1. CdLa3Y2 (P4/mmm): mBEEF energy of formation -0.09 eV/atom
2. PtNi2Si2 (P4/mbm): r²SCAN+rVV10 (remark: doubtful: it includes the strain energy of another functional's geometry) energy of formation -0.51 eV/atom
3. Ga4SeSTe4 (P1): vdW-DF-cx energy of formation -0.41 eV/atom
4. NiAgIn$_{4}$ (P4/mmm): rev-vdW-DF2 (remark: doubtful: it includes the strain energy of another functional's geometry) energy of formation -0.06 eV/atom